First-principles data

At the transition-state theory on HSE06-D3(BJ)//r2SCAN+rVV10 level, the reaction O-H* + HfCp(OMe)3 → O-Hf(C5H5)(OMe)2* + MeOH (HfCp(OMe)3 = (cyclopentadienyl)trimethoxohafnium) on OH-terminated amorphous Ta2O5 (4.7 OH nm⁻²) (1.27 nm² slab cell, gas phase at 10 Pa) (remark: r2SCAN+rVV10 missed its lab check on sticking probabilities; includes a rearrangement of the surface; one patch of a glass that a learned potential made; the slab has a lower form; with estimated vibrations) shows a log₁₀ of the net reaction rate per surface site (s⁻¹) at 150 °C, side reactions ignored of 4.1, a log₁₀ of the net reaction rate per surface site (s⁻¹) at 250 °C, side reactions ignored of 4.1, a log₁₀ of the net reaction rate per surface site (s⁻¹) at 350 °C, side reactions ignored of 4.1 and a log₁₀ of the net reaction rate per surface site (s⁻¹) at 450 °C, side reactions ignored of 4.0.
According to harmonic transition-state theory on optB88-vdW//rev-vdW-DF2, the surface reaction CH3C(C)CH2_ads → CH3C(C)CH_ads + H_ads on single-crystal Ru(0001) (remark: the same calculation in rev-vdW-DF2 missed its lab check on barriers) has a log10 of the rate constant of the forward reaction in s⁻¹ at 200 °C of 10.1, a log10 of the rate constant of the forward reaction in s⁻¹ at 300 °C of 10.7, a log10 of the rate constant of the forward reaction in s⁻¹ at 400 °C of 11.1 and a lg(k_rev/s⁻¹) at 300 °C, site-normalised, unit coverages of 7.9.
At the PBEsol level, w-ZnO:Be with Be at 4.17% of cation sites (single-domain, fully relaxed Zn46Be2O48 supercell, one special quasi-random structure) (remark: not checked against measurements) shows a piezoelectric constant e33 of 1.22 C/m², a piezoelectric constant e31 of -0.64 C/m², a piezoelectric constant e15 of -0.49 C/m² and a substrate-clamped piezoelectric coefficient (e31,f) of -1.24 C/m².
According to ωB97M-V//ωB97X-D3(BJ), gaseous Ru(Me-amd)(CO) (name: carbonyl(N,N'-dimethylacetamidinato)ruthenium) has a weight of Ru-centered 4d orbitals in the vertical-ionization hole orbital of 65 %, a weight of N-centered 2p orbitals in the vertical-ionization hole orbital of 28 % and a root-mean-square radius of the orbital emptied on vertical ionisation of 1.6 Å.
At the scalar-relativistic r2SCAN level, the isolated neutral F–W diatomic system (zero of energy at infinitely separated atoms, lowest electronic state obtained) (remark: not checked against measurements) shows an interaction energy at a separation of 0.2 Å of 10382.2 eV, an interaction energy at a separation of 0.25 Å of 6369.2 eV, an interaction energy at a separation of 0.3 Å of 4113.6 eV, an interaction energy at a separation of 0.35 Å of 2730.4 eV, an interaction energy at a separation of 0.4 Å of 1877.6 eV and an interaction energy at a separation of 0.45 Å of 1333.0 eV.
According to r2SCAN, a hydrogen interstitial neighboring a hydrogen interstitial (H_i–H_i) in monoclinic HfO2 in P21/c, no. 14 (charge 0, atom: O with 3 Hf at 2.03 to 2.17 Å, 1.9 Å from the defect) has a ground-state q_Bader(O) of -1.30 e and a change in O Bader charge relative to the perfect crystal of -0.01 e.
According to ωB97M-V//r2SCAN+rVV10, the reaction BCl3 → BCl2* + Cl* (opening one of the surface's Si-Si bonds) on dimerized Si(100)-(2×1) surface saturated with one H atom per dimer atom (slab cell with a surface area of 1.18 nm²) (remark: r2SCAN+rVV10 missed its lab check on barriers) has a barrier height measured from the adsorbed state of 2.01 eV and an energy of the transition state with respect to the separated reactants of 1.69 eV.
At the PBE0-D3(BJ) on r2SCAN+rVV10 geometries level, the reaction Si-O + HBr → Si-Br + H-O of one molecule with one Si-O bond in methylated silica glass (SiCOH) with three Si atoms for every two methyl groups (simulation cell Si27C18O45H54) (lowest located in a site search for this bond type) (remark: the same calculation in r2SCAN+rVV10 missed its lab check on reaction energies; the glass is a bond-switching model) shows a net reaction energy E_rxn (reference: molecule in vacuum and empty glass matrix, negative values favorable) of -0.27 eV.
At the ωB97M(2)//PBE0-D3(BJ) level, the gas-phase reaction GeCl3Br → GeCl2Br + Cl shows a BDE_298 of 370.2 kJ mol⁻¹.
At the r2SCAN ΔSCF on r2SCAN+rVV10 geometries level, a C atom (in C2H5Al; bonded to 2 H and Al) of the adsorbed product of the step O-AlMe2* + H → O-AlMe(CH2)* + H2 (earlier: AlMe3 monomer binds at O-H and loses Me as CH4) on α-cristobalite SiO2(101) surface with 4.9 single silanol groups per nm² (θ = 0.61 nm⁻²) (remark: not checked against measurements; the product may have lower forms; about the mean of a spin-split line) shows an initial-state component of the C 1s chemical shift with respect to C with one Al and 3 H neighbours in trimethylaluminium vapour of 0.99 eV.
At the HSE06 on r2SCAN geometries level, an O atom (bonded to 1 In, 1 Ga and 1 Zn; 2.99 Å from the defect) at interstitial H (charge +1; as a hydroxyl; nearest metals In at 2.6 Å, Zn at 2.7 Å, In at 2.8 Å, Ga at 3.0 Å and In at 3.1 Å) in amorphous InGaZnO4 of low density (5.53 g/cm³) (remark: such values missed their lab check; a learned potential made the glass) shows a NQCC C_Q for ¹⁷O of 5.39 MHz.
According to HSE06, a single H trapped at an O vacancy in amorphous Ga–Zn–O with an Ga:Zn cation ratio of 1:2 (mean over 4 sites in a 2 Ga + 1 Zn environment) (remark: a learned potential made the glass; not checked against measurements; the RPA puts such levels lower in energy; some of its traps are shallow in r2SCAN, and may ionise in a larger cell) has a (+/-) thermodynamic transition level below the conduction band edge of -0.45 eV.
According to PBEsol ΔSCF on r2SCAN+rVV10 geometries, a surface Co atom (bonded to 7 Si, and to C of the adsorbate; 1.2 Å below the adsorbate-free surface's top heavy atom) beside intact adsorbed W(CO)6 on Si-terminated bare CoSi2(111) surface (outermost trilayer Si-Co-Si) (θ = 0.91 nm⁻²) (remark: its lab check passed, but had no case like this; partly dissociated, with a bond stretched by over 18%; at best metastable, as a reacted form is lower) has a XPS chemical shift of Co 2p3/2 from the substrate component of 0.03 eV.
At the HSE06 on r2SCAN geometries level, a Zn atom (bonded to 4 O; 2.89 Å from the defect) at interstitial H (charge +1; as a hydroxyl; nearest metals Zn at 2.3 Å, Zn at 2.4 Å, Zn at 2.4 Å, Zn at 2.5 Å and Zn at 2.9 Å) in a-InZnO (In:Zn = 1:5) (remark: such values missed their lab check; a learned potential made the glass; includes a lasting rearrangement of the glass) shows a ⁶⁷Zn C_Q of -15.5 MHz.
According to B3LYP-D4/C-PCM with 12 explicit outer waters, [Ca(NH3)(H2O)7]²⁺(aq) (square antiprism, S = 0) has an average bond distance between calcium and ammine nitrogen of 2.560 Å, an average Ca–OH₂ bond length of 2.521 Å, a no. of H-bonds donated to outer H₂O of 13 and a hydrogen-bond number NHB (donor: outer waters, acceptor: solute) of 4.
According to DD-RSH-CAM, oxygen at a substitutional site (O_C) in cubic diamond (C) has a distance between O and its nearest neighbor C in the -2 charge state of 1.35 Å and an off-center distance of the O dopant, charge state -2 of 0.46 Å.